DFT results

- F-modified MgO(100) (O → 2 F, 2.8 per nm²), initially bare, recoil ejection of MgF4 from the surface, kick along the outward normal to the group MgF4 as a whole with ligands that it shared with its neighbours, which has 4 F-Mg bonds to the surface and whose Mg is outermost, 1.41 nm² cell at 0 K: r2SCAN molecular dynamics (remark: not checked against measurements) estimated final outward KE of escaped MgF4 following a recoil of 23.41 eV 6.42 eV